Compound  Symmetry  Case  Theory  Calculated widest gap near the Fermi level [eV]  Calculated gap between filled and empty levels [eV]
ordered ZnS0.5Se0.5  R3m  -  HSE06@PBE  2.597  2.597
ordered Cd0.5Zn0.5S  P3m1  neutral missing S atom (next to 1 Cd and 3 Zn), 32-atom simulation cell  GLLB-SC  2.225  2.225